Task: estimate the HSE06 on r2SCAN+rVV10 geometries result for anatase-type TiO2 containing 2 interstitial H and 2 Ti-site Y for every 8 formula units (stress-free, lowest-energy arrangement identified) (remark: the same calculation in r2SCAN+rVV10 missed its lab check; the anatase cell is partly reconstructed; these methods wrongly put other TiO2 phases below rutile).
Answer: ΔE_tot w.r.t. the rutile-type phase -79.8 meV per formula unit

Q: What does DFT (r2SCAN) give for an O atom (bonded to 1 Ga and 2 Zn at 1.82 to 1.98 Å) in amorphous In-Ga-Zn oxide (In:Ga:Zn = 1:1:4) (defect-free, quenched sample 1) (remark: such values missed their lab check; a learned potential made the glass; the sign means little, as η is near 1)?
A: The electric quadrupole coupling constant C_Q of the O-17 nucleus is 4.71 MHz and the quadrupolar asymmetry is 0.92.